DFT results

With TASK, we obtain for YCo<sub>2</sub>Si<sub>2</sub> (space group I4/mmm, no. 139) (remark: not checked against measurements) a ρ₀λ product along a (constant mean free path approximation) of 17.4 ×10⁻¹⁶ Ω m², a (ρ₀λ)_c, constant mean free path of 10.9 ×10⁻¹⁶ Ω m² and a ρλ averaged over directions at constant λ of 14.5 ×10⁻¹⁶ Ω m².
Calculations on ZrGa (space group I4<sub>1</sub>/amd, no. 141) (r2SCAN-optimized geometry) with DFT-r2SCAN yield a ρ₀λ product along a (constant mean free path approximation) of 15.5 ×10⁻¹⁶ Ω m², a (ρ₀λ)_c, constant mean free path of 43.4 ×10⁻¹⁶ Ω m² and a constant-mean-free-path ρλ (harmonic mean over the three principal axes) of 19.7 ×10⁻¹⁶ Ω m².
With DFT-PBEsol, we obtain for Ca<sub>4</sub>In<sub>2</sub>N (space group I4<sub>1</sub>/amd, no. 141) (r2SCAN-optimized geometry) a ρ₀λ product along a (constant mean free path approximation) of 25.5 ×10⁻¹⁶ Ω m², a (ρ₀λ)_c, constant mean free path of 134 ×10⁻¹⁶ Ω m² and a constant-mean-free-path ρλ (harmonic mean over the three principal axes) of 34.9 ×10⁻¹⁶ Ω m².
With DFT-r2SCAN, we obtain for LuNiGa<sub>4</sub> (space group Cmcm, no. 63) (r2SCAN cell and atomic positions, with b > c > a) a ρ₀λ product along a (constant mean free path approximation) of 11.8 ×10⁻¹⁶ Ω m², a product of bulk resistivity and electron mean free path for current along b, with constant mean free path of 26.2 ×10⁻¹⁶ Ω m², a (ρ₀λ)_c, constant mean free path of 14.8 ×10⁻¹⁶ Ω m² and a constant-mean-free-path ρλ (harmonic mean over the three principal axes) of 15.8 ×10⁻¹⁶ Ω m².
With DFT-PBEsol, we obtain for LuTl<sub>3</sub> (space group Pm-3m, no. 221) (r2SCAN-optimized geometry) a ρ₀λ product (constant mean free path approximation) of 10.6 ×10⁻¹⁶ Ω m².
With DFT-PBEsol, we obtain for Heusler Cu<sub>2</sub>TiAl (r2SCAN-optimized geometry) a ρ₀λ product (constant mean free path approximation) of 11.4 ×10⁻¹⁶ Ω m².
With DFT-HSE06, we obtain for tantalum metal (space group Im-3m, no. 229) (r2SCAN-optimized geometry) a ρ₀λ product (constant mean free path approximation) of 4.47 ×10⁻¹⁶ Ω m².
With r2SCAN + spin-orbit coupling, we obtain for NaLuPd<sub>6</sub>O<sub>8</sub> (space group Pm-3, no. 200) (r2SCAN-optimized geometry) (remark: it has a gap, or nearly one, in some functional, so may be no metal) a ρ₀λ product (constant mean free path approximation) of 105 ×10⁻¹⁶ Ω m².